With DD-r2SCANH, we obtain for cubic ZnOsNa2C6N6 [Fm-3m] an onset of strong absorption (10 per μm) of 7.101 eV, a reflectance at 589 nm of 6.172 %, a refractive index at 589 nm of 1.661, an extinction coefficient at 589 nm of 0.000, a refractive index at 193 nm of 2.130 and an extinction coefficient at 193 nm of 0.006. With B3PW91, we obtain for cubic TiCs2F6 [Fm-3m] an onset of strong absorption (10 per μm) of 7.661 eV, a reflectance at 589 nm of 3.948 %, a refractive index at 589 nm of 1.496, an extinction coefficient at 589 nm of 0.000, a refractive index at 193 nm of 1.667 and an extinction coefficient at 193 nm of 0.000. With r2SCAN0, we obtain for tetragonal Li2NaKSe2 [P4mm] an onset of strong absorption (10 per μm) of 5.008 eV, a reflectance at 589 nm of 10.52 %, a refractive index at 589 nm of 1.960, an extinction coefficient at 589 nm of 0.000, a refractive index at 193 nm of 2.837 and an extinction coefficient at 193 nm of 1.179. With r2SCANh, we obtain for tetragonal Sn2CaS3 [I4/mmm] (remark: doubtful: the k-mesh, or the interpolation on it, may be too coarse) an onset of strong absorption (10 per μm) of 1.046 eV. With MS2, we obtain for tetragonal Cs2K2SSe [P4mm] an onset of strong absorption (10 per μm) of 3.281 eV, a reflectance at 589 nm of 13.11 %, a refractive index at 589 nm of 2.135, an extinction coefficient at 589 nm of 0.000, a refractive index at 193 nm of 1.235 and an extinction coefficient at 193 nm of 1.107. Calculations on RbAuO2 [C2/m] (on the lattice of KAuO2) with TASK yield an onset of strong absorption (10 per μm) of 3.606 eV, a reflectance at 589 nm of 12.87 %, a refractive index at 589 nm of 2.119, an extinction coefficient at 589 nm of 0.002, a refractive index at 193 nm of 1.305 and an extinction coefficient at 193 nm of 0.822. Calculations on tetragonal AgYF4 [P4/mmm] (in the LaAgF4 lattice) with TASK yield an onset of strong absorption (10 per μm) of 7.716 eV, a reflectance at 589 nm of 3.332 %, a refractive index at 589 nm of 1.447, an extinction coefficient at 589 nm of 0.000, a refractive index at 193 nm of 1.591 and an extinction coefficient at 193 nm of 0.022. With r2SCAN, we obtain for tetragonal Bi3O4Br [P4/mmm] an onset of strong absorption (10 per μm) of 3.450 eV, a reflectance at 589 nm of 20.22 %, a refractive index at 589 nm of 2.634, an extinction coefficient at 589 nm of 0.003, a refractive index at 193 nm of 2.435 and an extinction coefficient at 193 nm of 1.819.